First-principles data

cyclo[CH2CH2CH2CHCHCH] adsorbed on Si-terminated C49-TiSi2(021) (axes a < c < b) / r2SCAN+rVV10//rev-vdW-DF2 (remark: the same calculation in rev-vdW-DF2 missed its lab check; the surface itself rearranges) / formation energy (reference species: CH4(g), H2(g)): 5.18 eV
tetragonal Al3Zr [I4/mmm], Zr-on-Al antisite, D0_23 structure, Wyckoff multiplicity 4, site symmetry 4mm / r2SCAN + dilute-defect thermodynamics (remark: not checked against measurements) / effective formation energy at 300 °C in the stoichiometric crystal: 1.64 eV / effective defect formation energy E_f,eff from the local Arrhenius slope of concentration at 300 °C, off-stoichiometric with 0.2 at.% excess Al: 3.75 eV / effective defect formation energy E_f,eff from the local Arrhenius slope of concentration at 300 °C, off-stoichiometric with 0.2 at.% excess Zr: 0.00 eV
tetragonal (P42/nmc) phase of ZrO2 doped with Mg on 9.38% of cation sites, with 4.69% of the O sites vacant for charge compensation, fully relaxed Zr29Mg3O61 supercell, one special quasi-random structure / PBEsol (remark: the same calculation in r2SCAN+rVV10 missed its lab check) / direction-averaged clamped-strain static permittivity: 39.7 / smallest principal component of the clamped static dielectric tensor: 23.5 / intermediate principal clamped static permittivity ε^S: 46.5 / largest principal low-frequency dielectric constant, clamped (fixed strain): 49.1
gas-phase protolysis Ru(CH3)Cp(CO)2 + N2H4 → Ru(NH2NH)Cp(CO)2 + CH4 / ωB97X-D3(BJ) / 298 K reaction entropy at 1 bar: -21.0 J/(mol K) / vibrational zero-point term in ΔrH: -5.9 kJ/mol
antipolar orthorhombic Pbca ZrO2 with cation fractions of 3.12% yttrium and 3.12% niobium, fully relaxed Zr30YNbO64 supercell, one special quasi-random structure / PBEsol (remark: not checked against measurements) / shortest lattice parameter of the pseudocubic cell: 5.025 angstrom / bpc (apc ≤ bpc ≤ cpc): 5.075 angstrom / longest edge of the pseudocubic cell: 5.250 angstrom
the gas-phase dissociation Hacnac → CH3C(O)CHC(CH3)NH + CH3, parent molecule: 4-methylamino-3-penten-2-one / PBE0-D3(BJ)//ωB97X-D3(BJ) (remark: not checked against measurements) / bond dissociation energy at 0 K: 3.38 eV
the reaction AlH(CH3)Cl* → Al(CH3)Cl* + H* on Al-terminated γ-TiAl(110) / r2SCAN+rVV10//rev-vdW-DF2 (remark: this method puts whole depositions too far uphill; the slab's lower magnetic state isn't used) / energy change of the surface reaction, each species adsorbed on its own: -0.53 eV
low-density non-crystalline InGaZnO4 (mass density 5.53 g/cm³), O atom (bonded to 2 Ga and 1 Zn; 3.27 Å from the defect) at an O vacancy (charge +2; the missing O was bonded to 1 In, 1 Ga and 2 Zn; nearest metals Ga at 2.4 Å, In at 2.5 Å, Zn at 2.5 Å, Zn at 2.8 Å and Ga at 3.2 Å) / r²SCAN (remark: not checked against measurements; a learned potential made the glass; without the cell's charged background, about 0.2 eV higher per unit of positive charge; with the core hole its sign may differ) / O 1s binding energy shift without final-state effects, relative to the O average in the defect-free film: 0.62 eV / O 1s binding energy shift without final-state effects, relative to the same atom in the absence of the defect: 0.58 eV
the gas-phase reaction Cr(Me-amd)3 → Cr(Me-amd)2 + Me-amd, Me-amd: N,N'-dimethylacetamidinato / r2SCAN-D4//PBE0-D3(BJ) (remark: not checked against measurements) / reaction enthalpy for bond cleavage at 298 K: 290.5 kJ/mol
clean (0001)-oriented ruthenium surface, one impact of a neutral 15 eV Ar atom, at normal incidence, aiming point 0.1 Å from the center of the largest gap between surface atoms, line of incidence 1.46 and 1.58 Å from two surface Ru atoms, substrate at 0 K, depths relative to the highest substrate atom, positive into the substrate / r2SCAN molecular dynamics (remark: one trajectory, not a mean) / E_kin,proj(t = 56.7 fs): 1.05 eV / E_kin,proj(t = 76 fs): 3.41 eV / E_kin,proj(t = 91.2 fs): 4.21 eV / E_kin,proj(t = 105.4 fs): 4.44 eV / E_kin,proj(t = 119.4 fs): 4.48 eV / E_kin,proj(t = 133.4 fs): 4.46 eV
rearranged form of bare β-Ga2O3(010), recoil ejection of O from the surface, 1.37 nm² slab at 0 K, outermost O with 2 bonds to substrate Ga, launched at 8.276 eV along the outward normal, single run / r2SCAN molecular dynamics / upward displacement of the O atom at 5.54 fs: 0.54 angstrom / upward displacement of the O atom at 11.92 fs: 1.06 angstrom / upward displacement of the O atom at 19.72 fs: 1.58 angstrom / upward displacement of the O atom at 28.7 fs: 2.06 angstrom / upward displacement of the O atom at 40.56 fs: 2.57 angstrom / upward displacement of the O atom at 53.91 fs: 3.01 angstrom
free pair of neutral cobalt and barium atoms, lowest electronic state found, positive when Ba carries the partial positive charge / scalar-relativistic r2SCAN / electric dipole moment at an internuclear distance of 1.3 Å: 4.65 D / electric dipole moment at an internuclear distance of 1.4 Å: 5.03 D / electric dipole moment at an internuclear distance of 1.5 Å: 5.26 D / electric dipole moment at an internuclear distance of 1.6 Å: 5.38 D / electric dipole moment at an internuclear distance of 1.8 Å: 5.50 D / electric dipole moment at an internuclear distance of 2 Å: 4.82 D
Mo((CH3)3CN) on the Mo(321) surface / RPBE//rev-vdW-DF2 (remark: the same calculation in rev-vdW-DF2 missed its lab check) / energy of formation from Mo(s), CH4(g), NH3(g) and H2(g): 2.87 eV
gas-phase dissociative ionization e⁻ + Co(acac) → Co⁺ + acac + 2 e⁻, acac: acetylacetonato / ωB97M-V//ωB97X-D3(BJ) (remark: not checked against measurements) / thermochemical threshold Eth(0 K): 11.15 eV
gas-phase dissociative ionization e⁻ + BMe(NMe2)2 → BMe(NMe2) + NMe2⁺ + 2 e⁻ / PBE0-D3(BJ)//ωB97X-D3(BJ) (remark: not checked against measurements; a ground state's spin is unsure; the ion is taken intact, though it has a lower isomer) / thermochemical threshold Eth(0 K): 13.13 eV
single added Al atom in borophosphosilicate glass of composition B:P:Si = 3:2:14, charge 0 e, most stable site in each amorphous cell, cell-averaged / PBEsol on r2SCAN geometries (remark: not checked against measurements; the glass is a bond-switching model) / formation energy in the Al-rich limit (bulk Al reference): -0.75 eV / dissolution energy with respect to a free Al atom: -4.56 eV
Si_Mo point defect in suspended monolayer MoSi2N4 / HSE06 (remark: such values missed their lab check) / (+/0) CTL above the VBM: 0.13 eV / donor ionization energy (+/0): 2.15 eV / CTL (+1/0) w.r.t. vacuum: -5.66 eV / acceptor ionization energy (0/-): 1.02 eV / (0/-) CTL below the CBM: 1.26 eV / CTL (0/-1) w.r.t. vacuum: -4.77 eV
hexagonal SrNi3Ge2 [P6_3/mmc] / LAK (remark: not checked against measurements) / combined area of the spin-up and spin-down Fermi surfaces: 23.2 Å⁻² / average Fermi velocity: 6.31 ×10⁵ m/s / N(EF): 0.441 states/(eV atom)
gaseous SnMe2(NH2)2, name: diamidodimethyltin / ωB97M-V//ωB97X-D3(BJ) (remark: the ion is at best metastable) / Sn 5p weight in the excess-electron MO of the relaxed anion: 33 % / N 2p weight in the excess-electron MO of the relaxed anion: 29 % / Sn 5s weight in the excess-electron MO of the relaxed anion: 18 % / H 1s weight in the excess-electron MO of the relaxed anion: 5 % / residual weight of the relaxed anion's extra-electron orbital after projecting out the occupied free-atom shells: 11 % / root-mean-square radius of the excess electron's orbital at the optimized anion geometry: 2.5 angstrom
the second transition state in the aqueous cleavage of the Si-N bond of Si(OH)3-NH2 (a cluster model of silicon nitride) by acid hydrolysis with H3O⁺, 1 further explicit water, etchant at 1 mol/L, associative path; at this point: Si-N breaks and H transfer / B3LYP-D4/C-PCM / Si–N distance to the leaving group: 3.054 angstrom / magnitude of the imaginary wavenumber: 114 cm^-1
homogeneous gas reaction MoO2Cl2 + H2O → MoO(OH)2Cl2 (addition route) / CCSD(T)//ωB97X-D3(BJ) (remark: not checked against measurements) / enthalpy change from reactants to products at 298 K: 20.6 kJ/mol
AlHF2 on Al-terminated RuAl(100) / rev-vdW-DF2 / shortest Al–Ru bond length between adsorbate and surface: 2.58 angstrom / shortest aluminum-aluminum bond from adsorbate to surface: 2.69 angstrom / shortest F–Al bond length between adsorbate and surface: 1.88 angstrom / intra-adsorbate Al–F bond length: 1.84 angstrom / intra-adsorbate Al–H bond length: 1.60 angstrom
NiSi(010) (clean surface, Pnma indexing, b = shortest axis), surface Si atom (bonded to 4 Ni, and to N of the adsorbate; 0.1 Å above the adsorbate-free surface's top heavy atom) beside adsorbed atomic N, adsorbed at a surface density of 0.89 × 10¹⁴ per cm² / PBEsol ΔSCF on r2SCAN+rVV10 geometries (remark: its lab check passed, but had no case like this; the thin slab distorts; the surface is metastable, as it has a lower form) / silicon 2p3/2 electron binding energy below the Fermi level after calibration against a single experimental peak: 99.84 eV / binding energy offset of the silicon 2p3/2 photoemission peak from the substrate's own peak: 0.07 eV
LuAuIn [P-62m], r2SCAN structure / HSE06 + Boltzmann transport with a constant mean free path (remark: the same calculation in r2SCAN missed its lab check; so anisotropic that a polycrystal's value can lie far from the mean) / effective carrier density derived from the magnitude of the averaged Hall coefficient at 295 K: 0.304 ×10²² cm⁻³ / carrier Hall mobility normalised to a mean free path of 1 nm at 295 K: 8.41 cm2/V·s